Computed values

rev-vdW-DF2 gives Zn(C2H5)2 adsorbed on the clean (110) surface of RuO₂ (coverage 0.85 × 10¹⁴ cm⁻², molecular state) (remark: at best metastable, as a reacted form is lower in r2SCAN+rVV10) a shortest bond from adsorbate Zn to surface Ru of 2.68 Å.